DFT results

formula	space group	functional	remark	alloy formation enthalpy from the R3m parent compounds KZrTe$_{2}$ and KHfTe$_{2}$ [meV atom⁻¹]
K3HfZr2Te6	Cm	r2SCAN+SOC	doubtful: it includes the strain energy of another functional's geometry	-2.325